Calculated properties

Formula, Space group, Case, Functional, Result
BaCu2GeS4, P3121, electrons, r²SCAN + spin-orbit coupling, "S (900 K, doping 1e+18 cm⁻³) -628 uV/K; S (900 K, doping 1e+19 cm⁻³) -431 uV/K; S (900 K, doping 1e+20 cm⁻³) -244 uV/K; S (900 K, doping 1e+21 cm⁻³) -85 uV/K"
AgInGa4Te8, No. 5, -, HSE06 + spin-orbit coupling, "S (undoped, highest-σ direction, 600 K) -394 uV/K; S (undoped, highest-σ direction, 900 K) -298 uV/K; intrinsic Seebeck coefficient along the second most conductive axis at 600 K -384 uV/K; intrinsic Seebeck coefficient along the second most conductive axis at 900 K -296 uV/K; intrinsic Seebeck coefficient along the least conductive principal axis at 600 K -328 uV/K; intrinsic Seebeck coefficient along the least conductive principal axis at 900 K -222 uV/K"